Simulation summary

Sc$_{2}$Mn$_{3}$Co in P6$_{3}$/mmc, double counting: fixed, bands: pbesol, kelvin: 600; PBEsol+DMFT at 600 K with a fixed double counting, paramagnetic; paramagnet's gap by DMFT: 0.0 eV; mass enhancement by DMFT: 1.45; electronic heat capacity coefficient γ by DMFT, per formula unit: 17.8 mJ/(mol K²); paramagnet's largest lasting local moment along one axis by DMFT: 0.46 μB; largest instantaneous local moment along one axis by DMFT: 2.07 μB